single H atom bound to the Ir(211) slab already carrying 1.6 C2H5C5H4 fragments per nm², supercell area of 1.82 nm² by rev-vdW-DF2 → shortest H–Ir bond length between adsorbate and surface 1.79 Å